Simulation summary

compound & space group & theory & result \\
\hline
Ni5Co3 & P2/m, no. 10 & r²SCAN & log moment slope with log volume 0.50; hydrostatic bulk modulus 219 GPa \\
L12 AuCu3 & Pm-3m, no. 221 & r²SCAN & reflectance (450 nm) 53 %; reflectance (550 nm) 64 %; reflectance (633 nm) 70 %; reflectance (650 nm) 71 % \\
Ga6IrRu5 & Immm, no. 71 & r²SCAN & reflectance (450 nm) 44 %; reflectance (550 nm) 34 %; reflectance (633 nm) 25 %; reflectance (650 nm) 27 % \\
In4Ir3 & R-3m, no. 166 & r²SCAN & nearest neighbours (Ir–In) 2.71 Å \\